Simulation summary

| compound | space group | functional | result |
|---|---|---|---|
| monoclinic Ta$_{7}$S$_{12}$ | #12 | r²SCAN+rVV10 | bulk modulus B 72 GPa |
| Ca2TiO4 | Pbam | r²SCAN+U, scaled to measurement | Mn²⁺ emission energy (r2SCAN+U) 1.49 eV |
| Y2Ru2O7 | Fd-3m | r²SCAN+U | shear modulus μ 101 GPa; Young's modulus 260 GPa |
| tetragonal Sr$_{2}$Cs$_{3}$F$_{7}$ | #139 | r2SCAN | shear modulus μ 17 GPa; Young's modulus 43 GPa |